Ca₄NiO₆ (space group R-3c, No. 167) | WC (remark: doubtful: it includes the strain energy of another functional's geometry) | formation energy -2.46 eV per atom
RhCu₃Al₆ (space group P3m1, No. 156) | r2SCAN+D3(BJ) (remark: doubtful: it includes the strain energy of another functional's geometry) | formation energy -0.43 eV per atom
SrCa₂Zn₂ (space group Cmmm, No. 65) | r²SCAN | formation energy -0.19 eV per atom
Al₅As₂Sb₃ (space group Cm, No. 8) | LDA (remark: doubtful: it includes the strain energy of another functional's geometry) | formation energy -0.27 eV per atom
Mg₂Cd₂Hg₄TeSe₇ (space group I4mm, No. 107) | PET-OMat-S (machine-learned potential) | formation energy -0.38 eV per atom
Ag₂ZnF₅ (space group Cmcm, No. 63) | SevenNet-l3i5 (machine-learned potential) | formation energy -1.56 eV per atom
Ti₈In (space group I4/mmm, No. 139) | vdW-DF-cx (remark: doubtful: it includes the strain energy of another functional's geometry) | formation energy -0.05 eV per atom
MgPb₃S₃Se (space group Cm, No. 8) | GGA-PBEsol | formation energy -0.74 eV per atom